First-principles data

When carbon-site germanium in β-SiC (neutral charge state) is calculated with DFT-r2SCAN, the distance from Ge to Si (the 4 nearest Si) is 2.17 Å and the stretching force constant between Ge and Si (the 4 nearest Si) is 17.1 eV/Å².